DFT results

Q: What does hybrid DFT (HSE06) give for Eu on Si's site in amorphous Si3N4 (remark: this method failed its lab check in oxides; a learned potential made the glass)?
A: The standard deviation of the (0/-1) trap level above EV among sites is 0.36 eV and the standard deviation of the (-1/-2) trap level above EV among sites is 0.66 eV.

Q: What does hybrid DFT (HSE06) give for the Mo_Ga defect in a-Ga2O3 (remark: this method failed its lab check; a learned potential made the glass; often metastable)?
A: The standard deviation of the (0/-1) trap level above EV among sites is 0.26 eV.